Calculated properties

Q: What does HSE06 ΔSCF on r2SCAN+rVV10 geometries give for a surface Hf atom (bonded to 3 O and 4 F, and to N of the adsorbate; 2.7 Å below the adsorbate-free surface's top heavy atom) beside intact adsorbed N2 on non-crystalline HfO2 carrying 6.7 fluorine atoms per nm² of surface (coverage 0.84 per nm²) (remark: its lab check passed, but had no case like this; one small patch, and a learned potential made the glass; the surface is metastable, as it has a lower form; less sure for a transition metal in a compound)?
A: The Hf 4f7/2 binding energy shift relative to the substrate peak is 0.98 eV.